C<sub>9</sub>H<sub>7</sub>NO<sub>4</sub>Zn (C2/c) by r2SCAN+rVV10 => electrons per atom (filled shells, C 2p) 2.6, band centre from the valence band top (filled shells, C 2p) -4.83 eV, electrons per atom (filled shells, O 2p) 4.8, band centre from the valence band top (filled shells, O 2p) -3.06 eV